First-principles data

Formula  Symmetry  Method  Softest optical mode frequency at q = 0 (negative if unstable) [cm⁻¹]
PdNi2  P-3m1  PBEsol  100.3